Calculated properties

Crystal, Case, Theory, Remark, Result
Ge dangling bond (O_3≡Ge•) near the nitrided GeO2/Ge(001) interface, "5.1 Å into the amorphous GeO2 from interface 1, total charge +1, reaction: Ge-H + H on an anion → bare Ge + H2", HSE, one path at one site in one model; not checked against measurements, "E_IS − [E(DB⁰) + E(H2, gas) + E(h⁺ at Ge VBM)] -1.06 eV"
Co-for-Si substitution at the (110) twin interface in MnP-type NiSi, "most energetically favourable site, 1 impurity atom per 0.68 nm²", r²SCAN, -, r_min(Co–Si) measured from the solute 2.33 Å; r_min(Co–Ni) measured from the solute 2.43 Å; q_Bader of the Co solute 0.09 e; Hirshfeld magnetic moment of the Co solute 1.58 μ_B; site volume of the Co solute from Voronoi tessellation 12.0 Å^3